| Compound | Space group | Case | Theory | Remark | Result | experiment |
|---|---|---|---|---|---|---|
| CrNbS5 | P21/m, No. 11 | - | r2SCAN+rVV10 | the magnetic order is undecided | magnetic moment 0.38 μB per atom | - |
| (102)-oriented CdGa2SnAs4 surface | I-42m, No. 121 | - | r2SCAN+rVV10 | - | ionization energy 5.13 eV | - |
| TaMn2 | P63/mmc | (21-30) surface | r2SCAN | - | surface energy 2.59 J/m² | - |
| PdGeTe4 | P2/m, No. 10 | - | r2SCAN+rVV10 | - | volume 25.5 Å³ per atom | - |
| (230)-oriented Ag2CdSiS4 surface | Pmn21, No. 31 | - | r2SCAN+rVV10 | perhaps lowered by a distortion | surface energy 0.43 J/m² | - |
| Y2Au2Zn15 | R-3m, No. 166 | - | r2SCAN | - | magnetic moment 0.00 μB per atom | - |
| CaMg8Hg3Se12 | P1, No. 1 | - | HSEsol | - | calculated band gap 2.39 eV | - |
| RhAsSe | P213, No. 198 | - | r2SCAN+rVV10 | - | formation energy -0.68 eV per atom | - |
| β-lithium stannate | - | - | r2SCAN | - | density 5.03 g/cm³; energy above competing phases -45 meV/atom; cohesive energy 4.55 eV/atom | density 4.98 g/cm³ (β, single crystal, X-ray density, X-ray diffraction) |
| (211)-oriented L21 Ni2HfAl surface | - | spin polarization neglected | r2SCAN | - | surface energy 2.25 J/m² | - |
| Nd5ErS8 | I-4, No. 82 | - | r2SCAN+rVV10 | - | elongation of the equilibrium shape 1; flatness of the equilibrium shape 1.045; mean surface energy of the equilibrium shape 0.89 J/m²; formation energy of a 5 nm particle -2.202 eV per atom; sphericity of the equilibrium shape 0.97 | - |
| rock-salt strontium telluride | Fm-3m, No. 225 | - | r2SCAN+rVV10 | - | bulk modulus 37 GPa | bulk modulus 40 GPa |
| TiNbAl6 | P4/mmm, No. 123 | - | r2SCAN | - | density 4.00 g/cm³; energy above competing phases 7 meV/atom; cohesive energy 4.54 eV/atom; states at Fermi level 0.26 per eV per atom | - |
| Cu2CdSiTe2Se2 | Fmm2, No. 42 | - | DD-r2SCANH with spin-orbit coupling | - | excess of the least direct gap over the band gap by DD-r2SCANH 0.00 eV | - |
| (010)-oriented fergusonite yttrium niobate surface | C2/c, No. 15 | - | r2SCAN | - | surface energy 0.80 J/m² | - |
| MnRuAs2 | P21/m | - | r2SCAN | - | formation energy -0.37 eV per atom | - |
| ScSb5 | P21/m, No. 11 | - | r2SCAN | - | density 6.18 g/cm³; energy above competing phases 222 meV/atom; cohesive energy 2.93 eV/atom; states at Fermi level 0.32 per eV per atom | - |
| ordered Sc1.5In0.5N | P63/mmc, No. 194 | anion: N | r2SCAN | - | energy of hydrolysis to NH3 -3.41 eV per H₂O | - |
| In2V2O7 | C2/m, No. 12 | - | HSE06 | - | formation energy -2.15 eV per atom | - |
| Cs2AgNbTe4 | Fddd, No. 70 | neutral missing Te atom, Te-rich | r2SCAN+rVV10 | - | formation energy 2.86 eV | - |
| zinc silicon nitride | Pmc21, No. 26 | - | r2SCAN | - | bulk modulus 215 GPa | - |
| GeTa2O6 | C2/c, No. 15 | - | HSE06 | - | volume 12.6 Å³ per atom | - |
| In3Te4 | R-3m, No. 166 | scheme: MBD-FI, parts: layers | HSE06 without dispersion (on r2SCAN+rVV10's structures) | - | exfoliation energy in HSE06 without a dispersion term 0.8 meV/Å² | - |
| ordered Ga0.25Al0.75N | Pm, No. 6 | substitutional Cu on the Al site | r2SCAN, against HSE06's band edges | - | defect's donor level, below the conduction-band bottom 4.00 eV; defect's acceptor level, above the valence-band top 1.90 eV; defect's deepest level, from the nearer band edge 1.90 eV; peak of the defect's emission 2.53 eV; defect's classical barrier to capture 3.19 eV | - |